| Formula | Symmetry | System | Theory | Remark | Result |
|---|---|---|---|---|---|
| (331)-twin boundary in the C54 form of TiSi2 | - | with a the shortest axis and c the longest | RPBE | not checked against measurements | interfacial work of separation 2.59 J/m^2 |
| gaseous Hf(OH)2 | - | name: dihydroxohafnium | ωB97M-V//ωB97X-D3(BJ) | - | cation energy change on optimisation from the neutral molecule's geometry -0.40 eV |
| RuAl | Pm-3m | free-standing 1.81 nm thick (111) film, 21 atomic layers, both faces Al-terminated, 300 K, current along [1-21] | r2SCAN | not checked against measurements | width-normalised Sharvin conductance G_Sh/W 19.1 G₀/nm; area-normalized ballistic conductance 0.817 ×10¹⁵ S/m²; ratio of ballistic conductance per cross-sectional area to that of the bulk 0.597; fraction of bulk conductivity at the same constant scattering time 0.363 |
| Ta2C | P-3m1, trigonal | Al_{i} diffusion | r2SCAN | - | Bader atomic charge of aluminum in the transition-state configuration 0.40 e; magnetic moment of Al at the transition state 0.0 μ_B; relaxation volume ΔV_rel at the transition state 21.8 Å^3; nearest aluminum-tantalum distance at the transition state 2.14 Å |
| HMe-amd adsorbed on Al/Sc-terminated Al3Sc(111) | - | HMe-amd: N,N'-dimethylacetamidine | rev-vdW-DF2 | - | closest N(ads)–Al(surf) contact 1.92 Å; closest N(ads)–Sc(surf) contact 2.29 Å; closest C(ads)–Al(surf) contact 2.25 Å; closest C(ads)–Sc(surf) contact 2.41 Å; longest C-N bond length in the adsorbate 1.50 Å; length of the C–C bond in the adsorbed state 1.53 Å |
| monoclinic ZrO2 | - | lanthanum atom occupying a zirconium lattice site (La_{Zr}), charge +1, spin 1, about C1 symmetry, nucleus: O with 3 Zr at 2.09 to 2.28 Å and 1 O at 2.29 Å, 2.29 Å from the atom with the most spin | PBEsol on HSE06 geometries | a lower, rearranged state exists | ¹⁷O isotropic hyperfine coupling constant -15.8 MHz; A_dip(¹⁷O) (A∥ = A_iso + 2A_dip) -28.6 MHz; electric quadrupole interaction constant eQV_zz/h of O-17 -5.81 MHz; site spin magnetisation (Voronoi-cell integration) 0.376 electrons |
| [Ti(NH2O)(OH)(H2O)4]²⁺(aq) | - | distorted pentagonal bipyramidal, singlet, ligand bound by 1 O on N and 1 amine N; ligand, in any protonation state: hydroxylamine | B3LYP-D4/C-PCM with no outer waters | - | bond distance d(O–H) for the H with the most positive atomic charge 0.972 Å; E_ZPE 381.0 kJ mol⁻¹; coordination number of titanium 7 |
| Si-site Sn in free-standing WSi2N4 single layer | - | - | HSE06 | an unsure charge correction; such values missed their lab check | (1-/2-) charge transition level above the VBM 1.66 eV; (1-/2-) charge transition level below the CBM 0.97 eV; Fermi-level position of the -1/-2 charge-state transition, with the vacuum level as zero -3.82 eV |
| the gas-phase oxidative addition Ru(CO)3 + SiH4 → RuH(SiH3)(CO)3 | - | - | collision theory for hard spheres 5 Å across | not checked against measurements; no saddle was found, and the real rate may be far lower; may be far slower at low pressure | log10 of an upper limit on the rate constant (cm³ molecule⁻¹ s⁻¹) at 100 °C in the high-pressure limit -9.4; log10 of an upper limit on the rate constant (cm³ molecule⁻¹ s⁻¹) at 200 °C in the high-pressure limit -9.3; log10 of an upper limit on the rate constant (cm³ molecule⁻¹ s⁻¹) at 300 °C in the high-pressure limit -9.3; log10 of an upper limit on the rate constant (cm³ molecule⁻¹ s⁻¹) at 400 °C in the high-pressure limit -9.2 |
| amorphous Ta2O5 film surface with an areal OH density of 4.7/nm² | - | MoCl5 adsorbed on a full inhibitor layer of ethanol (bound by EtOH + OH* → C2H5O* + H2O; 4.7 per nm²), less one molecule per cell,, 1.27 nm² cell | r2SCAN+rVV10 | it binds more strongly between the inhibitors; one patch of a glass that a learned potential made; the slab has a lower form | d_min(Cl_molecule–H_surface) 1.91 Å; minimum Mo(molecule)–O(inhibitor) distance 2.11 Å; height of the precursor's Mo relative to the undisturbed layer's topmost non-H atom 0.0 Å; net Bader charge of the adsorbed molecule -0.21 e |
| the reaction CHCHCCH* → C2H2* + CHC* on Si-terminated IrSi(011) (axes b < a < c) | - | - | harmonic transition-state theory on optB88-vdW//rev-vdW-DF2 | the same calculation in rev-vdW-DF2 missed its lab check on barriers | log10 of the forward rate constant in s⁻¹ at 200 °C -11.0; log10 of the forward rate constant in s⁻¹ at 300 °C -6.7; log10 of the forward rate constant in s⁻¹ at 400 °C -3.6; base-10 logarithm of the per-site reverse rate constant in s⁻¹ at 300 °C and unit coverages 2.0 |
| the gas-phase dissociation SiF3I⁻ → SiF3⁻ + I | - | - | ωB97M-V//ωB97X-D3(BJ) | not checked against measurements | dissociation energy D_0 1.57 eV |
| h-BN-like bulk Al0.67Sc0.33N (layers kept flat) with 2.08% cation-site Mg and 2.08% anion-site O substitution | - | stress-free, one quasi-random Al31Sc16MgN47O cell | PBEsol | not checked against measurements | energy relative to the wurtzite phase 37.6 meV per formula unit |
| the gas-phase addition WO2Cl2 + BH3 → WH(O)(BH2O)Cl2 | - | - | transition-state theory with Eckart tunneling on PW6B95-D3(BJ)//ωB97X-D3(BJ) | not checked against measurements; in ωB97M-V at 300 °C it's limited by collisions, so only an upper bound; overstated, as the saddle lies below the reactants; may be far slower at low pressure | log10 of the high-pressure-limit rate constant (cm³ molecule⁻¹ s⁻¹) at 100 °C -9.2; log10 of the high-pressure-limit rate constant (cm³ molecule⁻¹ s⁻¹) at 200 °C -9.2; log10 of the high-pressure-limit rate constant (cm³ molecule⁻¹ s⁻¹) at 300 °C -9.1; log10 of the high-pressure-limit rate constant (cm³ molecule⁻¹ s⁻¹) at 400 °C -9.1 |
| BSG oxide with a 4:15 B-to-Si atomic ratio (simulation cell Si30B8O72) | - | reaction B-O + NH3 → B-NH2 + H-O of one molecule with one B-O bond, at one 1.36 Å bond picked as typical, with the attacked B bonded to 3 O, and the leaving O to 1 B and 1 Si at an angle of 125° to the bond | rev-vdW-DF2 on r2SCAN+rVV10 geometries | barely checked against measurements; the glass is a bond-switching model; probably about 0.2 eV too low, to judge by coupled cluster on molecules | transition-state energy relative to the gas-phase molecule and pristine glass 0.82 eV; barrier to reaction from the molecule's energetically most favourable state beside the bond 1.66 eV |
| rhombohedral BaTiO3 | - | hafnium atom occupying a titanium lattice site (Hf_{Ti}) | r2SCAN with HSE06 band edges | - | only stable charge state 0.00 e |
| Mo-doped polar orthorhombic (Pca2_1) ZrO2 with Mo on 12.5% of the cation sites and compensating vacancies on 6.25% of the cation sites | - | stress-free, one quasi-random Zr26Mo4O64 cell, single domain, axis 1 the long one and 3 along the polarization as counted from fluorite | r2SCAN+rVV10 | not checked against measurements | piezoelectric tensor component e31 -2.37 C/m2; piezoelectric tensor component e32 -2.47 C/m2; piezoelectric tensor component e15 -0.35 C/m2; piezoelectric tensor component e24 0.70 C/m2 |
| Cl on O's site in a stack of amorphous Al2O3 between W(110) electrodes with 6.2 more O per nm² | - | 1.8 Å from the electrode's outer plane at interface 1, at a site bonded to 1 Al + 3 W, 8.8×10¹³ per cm² | HSE06 | one site in one model; the defect moves or rebonds away from this site; includes a wider rearrangement of the stack; another form of the defect shifts it differently; only its sign was checked against measurements | change in the barrier to electrons at the gate electrode (positive when the effective work function goes up) 0.83 eV |
| amorphous SiO2 film surface with an areal OH density of 4.1/nm² | - | reaction O-H* + CoCp2 → O-Co(C5H5)* + CpH (CoCp2 = bis(cyclopentadienyl)cobalt) at a full inhibitor layer of (dimethylamino)trimethylsilane (bound by SiMe3(NMe2) + H* → SiC3H9* + C2H7N; 2.8 per nm²), less one molecule per cell,, 1.45 nm² cell | optB88-vdW//r2SCAN+rVV10 | not checked against measurements; one patch of a glass that a learned potential made; the slab has a lower form | apparent barrier (transition state vs. separated reactants) 0.62 eV; activation barrier relative to the adsorbed state 1.55 eV; E_TS(inhibited) − E_TS(uninhibited), each at its best site 0.87 eV; final-state energy with products adsorbed, relative to reactants at infinite separation -0.09 eV; overall reaction energy, separated reactants to separated products 1.03 eV |
| 5-layer stack of BN in Ab Ca Ab Ba Ab stacking | - | sites lettered from the bottom, anions in capitals | r2SCAN+rVV10 | - | interlayer distance between the facing atomic planes of layers 1 and 2 from the bottom 3.275 Å; interlayer distance between the facing atomic planes of layers 2 and 3 from the bottom 3.262 Å; interlayer distance between the facing atomic planes of layers 3 and 4 from the bottom 3.273 Å; interlayer distance between the facing atomic planes of layers 4 and 5 from the bottom 3.285 Å |
| a-InGaZnO (In:Ga:Zn = 2:1:1) | - | O atom (bonded to 2 In and 1 Ga; 3.05 Å from the defect) at an O vacancy holding one H (charge -1; as H on metal; the missing O was bonded to 3 In and 1 Zn; nearest metals Zn at 1.9 Å, In at 2.2 Å, In at 2.2 Å, In at 2.8 Å and Zn at 3.5 Å) | r2SCAN | not checked against measurements; a learned potential made the glass; it may ionize in a larger cell; metals trap two of the electrons, and in HSE06 such forms are almost never as stable as charge +1; without the cell's charged background, about 0.2 eV higher per unit of positive charge; with the core hole its sign may differ | initial-state chemical shift of the O 1s binding energy from its mean in the defect-free film -0.15 eV; initial-state ΔBE(O 1s) vs. the same atom without the defect 0.03 eV |
| bare Cu(111) | - | reaction [C6H8]H* + RuO4 → [C6H8]ORuO2(OH)* at a full inhibitor layer of 1-hexyne (bound by BuCCH → C6H9* + ½ H2; 6.1 per nm²), 1.48 nm² cell | optB88-vdW//r2SCAN+rVV10 | not checked against measurements | final-state energy with products adsorbed, relative to reactants at infinite separation -1.15 eV |
| Hf0.5Zr0.5O2:Y (Pca2₁, 6.25% cation-site substitution, 1.56% of O sites vacant for charge balance) | - | (001) film at -1% biaxial strain, one quasi-random Hf15Zr15Y2O63 cell, single domain, axis 1 the long one and 3 along the polarization as counted from fluorite | r2SCAN+rVV10 | not checked against measurements | elastic modulus C44 89 GPa; elastic modulus C55 88 GPa; elastic modulus C66 127 GPa |
| Pt(MeCp)Me3 adsorbed on bare InP(110) | - | coverage 0.68 per nm², intact | r2SCAN+rVV10 | partly dissociated, with a bond stretched by over 18% | shortest bond length between an C atom of the adsorbate and an In atom of the surface 2.57 Å; shortest bond length between an Pt atom of the adsorbate and an P atom of the surface 2.42 Å; largest Pt-C bond length change, adsorbed minus free molecule 1.558 Å; largest change in C-C bond length on adsorption -0.022 Å |